Simulation summary

With rev-vdW-DF2, we obtain for Ni(CO) on Ni(111) a minimum Ni-Ni bond length between adsorbate and surface of 2.31 angstrom, a nearest surface Ni distance from adsorbate C of 1.89 angstrom, a r(Ni–C) within the adsorbate of 2.33 angstrom, a r(Ni–O) within the adsorbate of 2.03 angstrom and a r(C–O) within the adsorbate of 1.24 angstrom.
With DFT-r2SCAN, we obtain for Pd on Si's site in α-quartz SiO2 in P3221 (in its lowest form at each charge) (remark: the spin is unsure; not checked against measurements) a (1+/0) defect level above the top of the valence band of 0.42 eV, a pressure coefficient of the (+1/0) transition level relative to the valence band maximum of 35 meV/GPa and a shift per unit pressure of the (+1/0) trap depth measured from the conduction band edge, E_C − E_T of 58 meV/GPa.
Calculations on an O atom (bonded to 2 In and 1 Zn at 1.89 to 2.10 Å) in amorphous indium gallium zinc oxide with an atomic ratio of In:Ga:Zn = 4:2:3 (quenched, defect-free, sample ID 1) with r2SCAN with semicore states (remark: such values missed their lab check; a learned potential made the glass) yield an oxygen-17 quadrupolar coupling C_Q of 6.14 MHz.
With PW6B95-D3(BJ)//ωB97X-D3(BJ), we obtain for the vapor-phase conversion of RhCl(PF₃) into RhH(CH₃)Cl(PF₃) via CH₄ oxidative addition (remark: the same calculation in ωB97M-V missed its lab check on transition metals' reaction enthalpies) a Δ_rH(298 K) of -46.6 kJ mol⁻¹.
Calculations on the gas-phase reaction GaCl3(C2H4) → GaCl3 + C2H4 with a collision-limit estimate on r2SCAN-D4//PBE0-D3(BJ) (remark: not checked against measurements) yield a log10 of an upper bound on the high-pressure rate constant in s⁻¹ at 200 °C of 11.7 and a log10 of an upper bound on the high-pressure rate constant in s⁻¹ at 300 °C of 12.6.
With r2SCAN+rVV10, we obtain for HfI₄ adsorbate on a hydroxylated monoclinic HfO₂(1̄11) surface with terminal and bridging OH coverages of 2.3 and 2.3 per nm², respectively (coverage 0.76 per nm², reacted: split into HfI3 (on Hf and O) and I (on Hf), 1 Hf-I bond opened) (remark: not checked against measurements; other products may be lower) a reaction energy for chemisorption from the gas, with reaction at the surface (negative = exothermic) of -3.35 eV.
With PBE0-D3(BJ)//ωB97X-D3(BJ), we obtain for dissociative ionization of gas-phase NbCl₅ by electron impact to give NbCl₄⁺ + Cl + 2e⁻ (remark: not checked against measurements) a thermochemical reaction threshold ΔE(0 K) of 10.66 eV.
With RPBE, we obtain for a vacant Mo site on the (321) facet of bcc Mo (supercell enlarged to 144 sites, unreconstructed) (remark: the same calculation in r2SCAN missed its lab check on pure metals' adatoms) a barrier height for migration along the [1̄11] direction of 1.02 eV.
Calculations on the formation of SiH₃SiHSiH₃* and an adsorbed hydrogen atom from Si₃H₈* on silicon-terminated C49-type TiSi₂(021) (Miller indices for a < c < b) with rev-vdW-DF2 (remark: further bonds break past the saddle) yield a d(Si–H) at the transition state for the bond being cleaved of 1.89 angstrom, a magnitude of the TS imaginary frequency with the slab atoms held fixed of 34 cm-1, a q_Bader(ads) at the TS of -0.69 e and a ZPE difference between transition state and initial state of -0.01 eV.
With r2SCAN ΔSCF on r2SCAN+rVV10 geometries, we obtain for a Cl atom (bonded to Hf, and to In of the surface) of intact adsorbed HfCl4 on InGaZnO₄ (amorphous, bare surface) (0.86 nm⁻² coverage) (remark: not checked against measurements; one small patch, and a learned potential made the glass) a Cl 2p3/2 binding energy shift relative to Cl bonded to Hf in gas-phase HfCl₄ of -1.29 eV, an initial-state component of the Cl 2p3/2 binding energy shift with respect to Cl bound to Hf in gaseous HfCl₄ of 0.07 eV and a screening term in ΔE_B(Cl 2p3/2) relative to Hf-bound Cl in HfCl₄(g) of -1.36 eV.
With rev-vdW-DF2, we obtain for the reaction Rh(cod)* → Rh(cyclo[CH2CH2CHCHCH2CHCHCH])* + H* on Rh(111) precovered with 4.0 N per nm² (1.01 nm² cell, cod: 1,5-cyclooctadiene) (remark: the barrier may be too low, as DFT didn't follow the whole path) a d(C–H) at the transition state for the bond being cleaved of 1.44 angstrom, a magnitude of the TS imaginary frequency with the slab atoms held fixed of 890 cm-1, a q_Bader(ads) at the TS of 0.68 e and a ZPE difference between transition state and initial state of -0.17 eV.
Calculations on t-phase ZrO₂ (P42/nmc) doped with 12.5% Ga (cation-site basis) and 6.25% F (anion-site basis) (stress-free, Zr₂₈Ga₄O₆₀F₄ SQS supercell, one configuration) with DFT (LDA) (remark: the same calculation in r2SCAN+rVV10 missed its lab check) yield an energy difference from the polar Pca2_1 phase, E − E(Pca2_1) of -19.5 meV per formula unit.